compound	symmetry	system	method	remark	average in-plane stress (tensile positive) [GPa]
rhombohedral La2FeAlO6	R-3, rhombohedral	under biaxial strain of +1.6% in the (0001) plane, other dimensions fixed	GGA-PBEsol	-	6.826
tetragonal MnFeNi6	P4/mmm, tetragonal	+1.5% biaxial strain parallel to (100)	GGA-PBE	doubtful	3.394
CuP2	P21/c	+1% biaxial strain in the (010) plane	GGA-PBE	doubtful	1.405
Cu2CoSiS4	I-42m	+1.6% biaxial strain in the (001) plane	GGA-PBEsol	doubtful	1.790
monoclinic NbPt3S6Se2	P2/m, monoclinic	-2% biaxial strain parallel to (100)	optB88-vdW	-	-2.780
orthorhombic HfTiO4	Pmn21, orthorhombic	under biaxial strain of -3.6% in the (010) plane, other dimensions fixed	GGA-PBEsol	-	-4.913
PdS2	Pbca	-1% biaxial strain in the (001) plane	PBE+D3(BJ)	-	-1.785
GePbCSn	P-4m2	-0.8% biaxial strain in the (001) plane	PBE+D3(BJ)	-	-0.626